formula & space group & system & method & remark & result \\
\hline
4H-carborundum & - & Si vacancy, 4H polytype, charge -3, spin 1/2, on the quasi-cubic site of Si, about Cs symmetry, nucleus: Si with 4 C at 1.84 to 1.90 Å, 1.84 Å from the atom with the most spin & PBEsol on HSE06 geometries & a mean over unlike nuclei or directions & spin density integrated over the atom's Voronoi cell 0.015 electrons \\
low quartz (silicon dioxide) & - & P–As complex ($\mathrm{P_{Si}}$–$\mathrm{As_{Si}}$), charge -1, spin 1/2, about C1 symmetry, nucleus: P with 4 O at 1.45 to 1.57 Å, part of the defect, 3.87 Å from the atom with the most spin & r2SCAN on HSE06 geometries & this charge is never the stable one & spin density integrated over the atom's Voronoi cell 0.005 electrons \\
diamond cubic elemental silicon & - & vacancy–Te complex ($\mathrm{V_{Si}}$–$\mathrm{Te_{Si}}$), charge -1, spin 1/2, about Cs symmetry, nucleus: Si with 4 Si at 2.36 Å, 4.0 Å from the atom with the most spin, mean of 2 alike & PBEsol on HSE06 geometries & - & spin density integrated over the atom's Voronoi cell 0.013 electrons \\
beta-trisilicon tetranitride & - & N self-interstitial, charge -2, spin 1/2, about C1 symmetry, nucleus: Si with 5 N at 1.75 to 1.89 Å, 1.83 Å from the atom with the most spin & DD-PBE0 on HSE06 geometries & this charge is never the stable one & spin density integrated over the atom's Voronoi cell 0.005 electrons \\
baddeleyite-type hafnium dioxide & - & F–C complex ($\mathrm{F_{O}}$–$\mathrm{C_{O}}$), charge +2, spin 1/2, on the O site with 3 Hf at a mean 2.08 Å and the O site with 3 Hf at a mean 2.08 Å, about C1 symmetry, nucleus: F with 3 Hf at 2.15 to 2.25 Å, part of the defect, 2.74 Å from the atom with the most spin & r2SCAN on HSE06 geometries & - & spin density integrated over the atom's Voronoi cell 0.013 electrons \\
zinc-blende Si$_{0.5}$Ge$_{0.5}$ & - & vacancy–P complex ($\mathrm{V_{Si}}$–$\mathrm{P_{Ge}}$), an ordered alloy, charge 0, spin 1/2, about Cs symmetry, nucleus: Si with 4 Ge at 2.40 Å, 6.08 Å from the atom with the most spin & r2SCAN on HSE06 geometries & - & spin density integrated over the atom's Voronoi cell 0.017 electrons \\
HfSiO$_4$ (hafnium orthosilicate) & I4$_1$/amd & Si vacancy, charge -1, spin 1/2, about C1 symmetry, nucleus: Hf with 8 O at 1.95 to 2.36 Å, 4.26 Å from the atom with the most spin & PBEsol on HSE06 geometries & - & spin density integrated over the atom's Voronoi cell 0.004 electrons \\
diamond (carbon) & - & F substitutional, charge 0, spin 3/2, about C3v symmetry, nucleus: F with 1 C at 1.35 Å, part of the defect, 2.02 Å from the atom with the most spin & HSE & a state with opposed spins is lower; not HSE06's ground state & spin density integrated over the atom's Voronoi cell 0.196 electrons; l = 0 projected spin population in the atom's PAW sphere 0.028 electrons; site-projected net spin of p character (PAW sphere) 0.105 electrons \\